Computed values

With PBEsol, we obtain for Al₄NP₃ (P4̄m2) a mean electron effective mass of 0.24 electron masses.